DFT results

Task: estimate the DFT (r2SCAN) result for ruthenium-99 Mössbauer spectra of intermetallic VCrRu [Amm2].
Answer: mean isomer shift against Ru metal 0.09 mm/s

Task: estimate the DFT (r2SCAN) result for Sc12Ni6Ge [Im-3].
Answer: quadrupole coupling size (Ni) 33.1 MHz, highest NQR line (Ni) 18.3 MHz and field gradient Vzz (Ge) 0.00 ×10²¹ V/m²

Task: estimate the r2SCAN+rVV10 result for C18H14ClNO3 [P21].
Answer: electron mass (along b) 13 m_e

Task: estimate the DFT (r2SCAN) result for ZrTa2Ru2 [Cmcm].
Answer: colour CIELAB (L*) 79, colour CIELAB (a*) -1, colour CIELAB (b*) -2 and colour CIELAB (C*) 2

Q: What does DFT (r2SCAN) give for Y2GeSi2 [Immm]?
A: The unscreened plasma energy of free electrons is 3.87 eV, the least unscreened plasma energy over polarisations is 3.16 eV, the lowest plasmon is 15.20 eV, the plasmonic quality −ε1/ε2 at 633 nm is 0.01, the sunlight absorbed by an opaque piece is 42 % and the daylight through a 10 nm film is 21 %.

Task: estimate the DFT (r2SCAN) result for Mg4TiNb3N8 [R-3m].
Answer: colour CIELAB (L*) 56, colour CIELAB (a*) -6, colour CIELAB (b*) -14 and colour CIELAB (C*) 15

Task: estimate the DFT (r2SCAN) result for intermetallic Zr3Ni4 [R-3].
Answer: field gradient Vzz (Zr) 1.94 ×10²¹ V/m², field gradient's asymmetry (Zr) 0.64, quadrupole coupling size (Zr) 8.24 MHz and highest NQR line (Zr) 2.31 MHz

Task: estimate the DFT (r2SCAN) result for copper zinc germanide (Cu14ZnGe) [Amm2].
Answer: electrons per atom (filled shells, Cu 3d) 9.8, band centre from the Fermi level (filled shells, Cu 3d) -3.10 eV, electrons per atom (filled shells, Zn 3d) 10, band centre from the Fermi level (filled shells, Zn 3d) -8.00 eV, electrons per atom (filled shells, Ge 4s) 1.6 and band centre from the Fermi level (filled shells, Ge 4s) -9.35 eV

Q: What does r2SCAN+rVV10 shifted to the HSE06 gap give for C16H12CuN4O4 [C2/c]?
A: The refractive index at long wavelengths is 1.74, the electronic permittivity is 3.03, the refractive index at 589 nm is 1.78, the birefringence at long wavelengths is 0.192, the birefringence at 589 nm is 0.205 and the Abbe number is 28.

Task: estimate the DFT (r2SCAN) result for K3Hg11 [Immm].
Answer: resistivity times mean free path along worst axis 35.1 ×10⁻¹⁶ Ω m²

Q: What does r2SCAN shifted to the HSE06 gap give for thallium yttrium zinc sulfide (TlYZnS3) [Cmcm]?
A: The onset of direct absorption at 1 per μm is 3.41 eV, the calculated onset above band gap is 0.25 eV, the onset of direct absorption at 10 per μm is 3.93 eV, the direct absorption at 589 nm is 0.00 per μm and the efficiency of an ideal solar cell 0.5 μm thick by direct absorption is 1.6 %.

Q: What does r2SCAN+rVV10 give for thallium bismuth tin sulfide (Tl2Bi2SnS6) [P-31m]?
A: The electron density of states mass is 0.74 m_e, the effective density of conduction states at 300 K is 1.6e+19 per cm³, the distance to the next conduction band is 1.45 eV, the hole mass is 0.42 m_e, the hole density of states mass is 0.42 m_e and the effective density of valence states at 300 K is 6.8e+18 per cm³.

Task: estimate the DFT (r2SCAN) result for barium yttrium palladium oxide (BaY2PdO5) [P4/mbm].
Answer: elastic constant (C11) 217 GPa, elastic constant (C12) 122 GPa, elastic constant (C13) 86.3 GPa, elastic constant (C33) 298 GPa, elastic constant (C44) 64.9 GPa and elastic constant (C66) 81.2 GPa

Q: What does r2SCAN+rVV10 give for Rb2Na2TeSe [P4mm]?
A: The volume is 33.5 Å³/atom.

Task: estimate the DFT (r2SCAN) result for Pd4GeSi [Pnma].
Answer: mean Bader charge (Pd) -0.31 e, mean Bader charge (Ge) 0.41 e and mean Bader charge (Si) 0.83 e

Q: What does DFT (r2SCAN) give for silver bismuth rhodium oxide (AgBi2RhO6) [R3]?
A: The bulk modulus is 113 GPa.

Task: estimate the r2SCAN+rVV10 result for cubic K2SnCl6 [Fm-3m].
Answer: band centre from the valence band top (filled shells, Cl 3p) -1.36 eV

Q: What does DFT (r2SCAN) give for intermetallic Y3Sc5 [Pmm2]?
A: The states at the Fermi level is 0.93 per eV per atom.

Q: What does r2SCAN+rVV10 shifted to the HSE06 gap give for Ba4Au2AsP [P2/m]?
A: The refractive index at 589 nm (perpendicular to the bc plane) is 4.24, the refractive index at 589 nm (along c) is 4.22 and the refractive index at 589 nm (along b) is 4.27.

Q: What does DFT (r2SCAN) give for intermetallic Mg4Ag2Ga [R-3m]?
A: The resistivity times mean free path along worst axis is 13.8 ×10⁻¹⁶ Ω m².

Q: What does r2SCAN shifted to the HSE06 gap give for silver palladium ruthenium fluoride (Ag2PdRuF8) [P-1]?
A: The calculated onset above band gap is 0.01 eV, the onset of direct absorption at 10 per μm is 2.83 eV, the direct absorption at 589 nm is 0.00 per μm and the efficiency of an ideal solar cell 0.5 μm thick by direct absorption is 17.7 %.

Task: estimate the r2SCAN+U result for Mg2MnO3 [Immm].
Answer: bulk modulus 164 GPa

Q: What does DFT (r2SCAN) give for ZrRhCu2 [I4/mmm]?
A: The mean Bader basin volume (Zr) is 12.5 Å³, the mean Bader basin volume (Rh) is 18.3 Å³ and the mean Bader basin volume (Cu) is 13.5 Å³.

Task: estimate the r2SCAN+U+rVV10 result for V3ICl7 [P3m1].
Answer: nearest neighbours (V–Cl) 2.39 Å and nearest neighbours (V–I) 2.79 Å